| compound | space group | case | functional | result |
|---|---|---|---|---|
| NaPt2Ga4 | Pnma | (101) surface | r2SCAN | work function φ 3.46 eV |
| Fe5Pt | Cmmm | - | r2SCAN | average volume per atom 12.5 Å3/atom |
| ThSiO4 | P21/c | (011) surface | RPBE | RPBE Ead(H2O) -0.54 eV |
| TiNb3O6 | R-3 | - | evGW0 | calculated energy gap 1.43 eV |